According to PBEsol on HSE06 geometries, Cl_{O}–Ga_{Zr} in monoclinic zirconium dioxide (P21/c) (charge -1, spin 1/2, on the O site with 3 Zr at a mean 2.09 Å, about C1 symmetry, nucleus: Cl with 1 Ga at 2.34 Å and 2 Zr at 2.51 to 2.54 Å, part of the defect, 2.51 Å from the atom with the most spin) (remark: this charge is never the stable one; the isotropic part lacks core polarization; in a test radical the isotropic part was over 25% off the all-electron value) has an isotropic ³⁵Cl hyperfine coupling a of -1.20 MHz and an axial ³⁵Cl hyperfine coupling b (A∥ = a + 2b) of 0.44 MHz.